First-principles data

[r2SCAN on r2SCAN+rVV10 geometries] a free-standing (100) film of 8 cation layers cut from tetragonal (P42/nmc) Hf0.5Zr0.5O2, indexed on a 3.6 × 3.6 × 5.2 Å cell, Hf and Zr in alternate planes, with 1 H2O taken up on each face per 37 Å² cell (remark: not checked against measurements; it may have no barrier to the lower form; only metastable): E_rel w.r.t. monoclinic P21/c bulk and H₂O(g) at 0 K = 315.3 meV per cation
[LDA on r2SCAN+rVV10 geometries] a free-standing (211) film of 5 cation layers cut from antipolar orthorhombic (Pbca) HfO2, indexed on a 10.0 × 5.2 × 5.0 Å cell, with 8 H2O taken up on each face per 89 Å² cell (remark: not checked against measurements): E_rel w.r.t. monoclinic P21/c bulk and H₂O(g) at 0 K = -172.1 meV per cation, energy of the parent bulk crystal relative to the bulk monoclinic (P21/c) phase = 28.9 meV per cation
[HSE06 on r2SCAN+rVV10 geometries] a free-standing (001) film of 6 cation layers cut from monoclinic (P21/c) ZrO2, with 1 H2O taken up on each face per 27 Å² cell (remark: not checked against measurements): E_rel w.r.t. monoclinic P21/c bulk and H₂O(g) at 0 K = 112.5 meV per cation